{"compound": "MgBaLi2As2O8", "space_group": "P-3", "method": "GGA-PBEsol", "computed band gap Eg [eV]": 3.81}
{"compound": "ZrHfSe2Te2", "space_group": "Pm", "system": "atomically thin sheet, 1L", "method": "PBE+D3(BJ)", "ΔHf [eV atom⁻¹]": -0.97}
{"compound": "niobium vanadium carbide Nb2VC3", "space_group": "Immm", "method": "GGA-PBEsol", "ΔHf [eV atom⁻¹]": -0.55}
{"compound": "In2Al2P3As", "space_group": "Cmm2", "method": "revPBE", "computed band gap Eg [eV]": 1.21}
{"compound": "(10-11) α-molybdenum diboride surface", "system": "t_film = 8.2 Å", "method": "DFT-LDA", "workfunction [eV]": 5.19}
{"compound": "hafnium titanium carbide HfTi2C3", "space_group": "P-3m1", "system": "(10-10)-oriented surface, t_film = 5.5 Å", "method": "GGA-PBE", "computed band gap Eg [eV]": 0.00}
{"compound": "In5P2As2Sb", "space_group": "I-4m2", "method": "GGA-PBE", "remark": "doubtful: it includes the strain energy of another functional's geometry", "ΔHf [eV atom⁻¹]": -0.18}
{"compound": "Ga4Sb3As", "space_group": "P-43m", "method": "MACE-MPA-0 (machine-learned potential)", "Hill-averaged shear modulus GH [GPa]": 26.32, "Hill-averaged Young's modulus [GPa]": 67.10, "energy of mixing ΔE_mix (reference states: GaSb and GaAs, both in space group F-43m) [meV per atom]": 15.70, "isotropic Poisson ratio (VRH)": 0.275, "theoretical Vickers hardness (Hv, empirical model) [GPa]": 3.974, "longitudinal sound velocity vl (polycrystalline) [km s⁻¹]": 4.007}